We ran r2SCAN+rVV10 on monoclinic Sr₂CaSnTe₄ (strontium calcium tin telluride) (space group P2/m, #10) and found that its bulk modulus K is 40 GPa.
We ran r²SCAN on tetragonal Pt₄Si (platinum silicide) (space group P4/nmm, #129) and found that its bulk modulus K is 242 GPa.
When cubic Ba₆HfO₈ (barium hafnium oxide) (space group Fm-3m, #225) is calculated with r²SCAN, the bulk modulus K is 80 GPa.
We ran r²SCAN on monoclinic Sr₂LaBiO₆ (strontium lanthanum bismuth oxide) (space group P2₁/c, #14) and found that its bulk modulus K is 117 GPa.